Simulation summary

Task: estimate the HSE06 result for In2GaAl2P5 (I-4m2) (remark: doubtful: it includes the strain energy of another functional's geometry).
Answer: formation energy per atom -0.51 eV atom⁻¹

Q: What does HSE06+D3(BJ) give for C6H8N2O2 (P21/c) (-1.2% biaxial strain in the (001) plane)?
A: The CBM effective mass is 2.51 m0.

Q: What does PBEsol give for TiNiZn5 (P4/mmm) (+2.4% biaxial strain in the (001) plane) (remark: doubtful)?
A: The strain energy is 3.684 meV atom⁻¹.

Task: estimate the PBEsol result for tristrontium tungstate (Sr3WO6) (Fm-3m) (at 3 GPa).
Answer: volume per atom 14.8 Å³/atom

Q: What does r2SCAN give for Sc2ZrNiCu2Ga3 (Ima2)?
A: The volume per atom is 15.9 Å³/atom.

Q: What does SevenNet-l3i5 (machine-learned potential) give for CeCoNiBi2 (P4/nmm)?
A: The volume per atom is 21.7 Å³/atom.

Task: estimate the r²SCAN+rVV10 result for C16H4Cl4N4 (P-1) (-0.5% biaxial strain in the (001) plane).
Answer: CBM effective mass 4.24 m0

Q: What does optB88-vdW give for ZnInGeAs3 (Cm) (-1.5% biaxial strain in the (001) plane)?
A: The N(E) within ~0.2 eV of EF is 0.026 states/eV per atom.

Q: What does HSE06 give for zinc fluorozirconate (ZnZrF6) (P-31c)?
A: The calculated lowest direct band-gap energy E_dir is 8.512 eV.

Q: What does rMS-RPBEl give for CoIr2Ni3GeSi5 (Pmm2)?
A: The magnetic moment per atom is 0.05 μ_B/atom.

Task: estimate the HSE06 result for C12H12F12 (P-1) (remark: doubtful: it includes the strain energy of another functional's geometry).
Answer: formation energy per atom -0.90 eV atom⁻¹

Task: estimate the HSE06 result for Hf3ZrRu4 (Pmmm).
Answer: calculated bandgap 0.00 eV